Simulation summary

## Ni(111) bonded to MoN-terminated MoN(11−20)
r2SCAN+rVV10 results
reversible work per unit area to separate the interface into two free surfaces: 3.61 J/m^2
min(W_sep, 2γ_metal): 3.61 J/m^2
contact angle θ: 62.6 deg
equilibrium interface separation d_eq: 1.87 Å

## LiF(100) (Fm-3m)/Cu2ZnSnS4(001) (I-4) stack, coincidence cell 2
r2SCAN+rVV10 results
work per unit area to separate the interface into two free surfaces: 0.406 J/m^2
shortest interfacial contact distance: 2.05 Å
interface dipole potential: -1.01 eV

## SrSn(010) (Cmcm)/Sr2Nb2O7(010) (Cmc21) stack
r2SCAN+rVV10 results
remark: this method failed a lab check: work of separation
work per unit area to separate the interface into two free surfaces: 1.01 J/m^2

## Ba3P4(110) (Fdd2)/InP(110) (F-43m) stack
r2SCAN+rVV10 results
work per unit area to separate the interface into two free surfaces: 0.695 J/m^2
shortest interfacial contact distance: 2.56 Å
interface dipole potential: -1.44 eV

## YCo5(0001) (P6/mmm)/HfSi2(010) (Cmcm) stack
r2SCAN+rVV10 results
work per unit area to separate the interface into two free surfaces: 4.68 J/m^2
shortest interfacial contact distance: 2.21 Å
Φ(YCo5) − Φ(HfSi2): -1.03 eV

## InSe(0001) (P-6m2)/InP(111)A (F-43m) stack, coincidence cell 2
r2SCAN+rVV10 results
work per unit area to separate the interface into two free surfaces: 0.401 J/m^2
shortest interfacial contact distance: 3.05 Å
interface dipole potential: 0.163 eV

## NiB(110) (Cmcm)/Ta2N(10-10) (P-31m) stack, coincidence cell 2
r2SCAN+rVV10 results
work per unit area to separate the interface into two free surfaces: 3.76 J/m^2
shortest interfacial contact distance: 1.92 Å
Φ(NiB) − Φ(Ta2N): 0.626 eV

## Bi2OS2(001) (P4/nmm)/GaP(100) (F-43m) stack
r2SCAN+rVV10 results
work per unit area to separate the interface into two free surfaces: 0.734 J/m^2
shortest interfacial contact distance: 2.43 Å
interface dipole potential: -0.462 eV

## SrS(100) (Fm-3m)/Th3P4(100) (I-43d) stack
r2SCAN+rVV10 results
work per unit area to separate the interface into two free surfaces: 0.852 J/m^2
shortest interfacial contact distance: 2.78 Å
interface dipole potential: -0.528 eV

## LiBr(110) (Fm-3m)/Ba2ZrO4(001) (I4/mmm) stack, coincidence cell 2
r2SCAN+rVV10 results
work per unit area to separate the interface into two free surfaces: 0.673 J/m^2
shortest interfacial contact distance: 1.81 Å
interface dipole potential: 1.86 eV

## CuAu3(100) (Pm-3m)/BaTiO3(100) (P4mm) stack, coincidence cell 3
r2SCAN+rVV10 results
remark: this method failed a lab check: work of separation
work per unit area to separate the interface into two free surfaces: 1.03 J/m^2

## Fm-3m Ar(100) on F-43m GaAs(100)
r2SCAN+rVV10 results
work per unit area to separate the interface into two free surfaces: 0.117 J/m^2
shortest interfacial contact distance: 3.70 Å
interface dipole potential: -0.148 eV

## Pd4Se(001) (P-421c)/Pd4S(001) (P-421c) stack, coincidence cell 3
r2SCAN+rVV10 results
work per unit area to separate the interface into two free surfaces: 3.45 J/m^2
shortest interfacial contact distance: 2.64 Å
Φ(Pd4Se) − Φ(Pd4S): -0.0184 eV

## Pt(110) (Fm-3m)/Ir(110) (Fm-3m) stack, coincidence cell 4
r2SCAN+rVV10 results
work per unit area to separate the interface into two free surfaces: 6.08 J/m^2
shortest interfacial contact distance: 2.73 Å
Φ(Pt) − Φ(Ir): 0.458 eV

## Fm-3m Ag(100) on Pm-3m KMgF3(100)
r2SCAN+rVV10 results
remark: this method failed a lab check: work of separation
work per unit area to separate the interface into two free surfaces: 0.545 J/m^2

## Na2S(111) (Fm-3m)/CuInS2(110) (I-42d) stack, coincidence cell 2
r2SCAN+rVV10 results
work per unit area to separate the interface into two free surfaces: 0.493 J/m^2
shortest interfacial contact distance: 2.53 Å
interface dipole potential: -2.17 eV

## P-3m1 Cs2PtC2(10-10) on F-43m BeTe(110)
r2SCAN+rVV10 results
work per unit area to separate the interface into two free surfaces: 0.230 J/m^2
shortest interfacial contact distance: 3.85 Å
interface dipole potential: -1.49 eV

## InGaO3(11-20) (P63/mmc)/ZnSe(110) (F-43m) stack
r2SCAN+rVV10 results
work per unit area to separate the interface into two free surfaces: 0.823 J/m^2
shortest interfacial contact distance: 1.94 Å
interface dipole potential: -1.07 eV

## Fm-3m Rh(111) on P-3m1 SrMg2N2(0001)
r2SCAN+rVV10 results
remark: this method failed a lab check: work of separation
work per unit area to separate the interface into two free surfaces: 1.71 J/m^2

## HfIr3(110) (Pm-3m)/RbAu(110) (Pm-3m) stack
r2SCAN+rVV10 results
remark: this method failed a lab check: work of separation
work per unit area to separate the interface into two free surfaces: 1.84 J/m^2

## CaSe(100) (Fm-3m)/SiC(110) (F-43m) stack
r2SCAN+rVV10 results
work per unit area to separate the interface into two free surfaces: 0.627 J/m^2
shortest interfacial contact distance: 2.56 Å
interface dipole potential: -1.54 eV

## Pm-3m Ca3BiN(110) on P-62m SrAs(10-10)
r2SCAN+rVV10 results
work per unit area to separate the interface into two free surfaces: 1.09 J/m^2
shortest interfacial contact distance: 2.91 Å
interface dipole potential: -0.364 eV

## Pd3B(001) (Pnma)/Ag2BaSnSe4(100) (I222) stack
r2SCAN+rVV10 results
remark: this method failed a lab check: work of separation
work per unit area to separate the interface into two free surfaces: 1.37 J/m^2

## RbLaS2(0001) (R-3m)/MoTe2(0001) (P63/mmc) stack, coincidence cell 2
r2SCAN+rVV10 results
work per unit area to separate the interface into two free surfaces: 0.212 J/m^2
shortest interfacial contact distance: 3.64 Å
interface dipole potential: -2.12 eV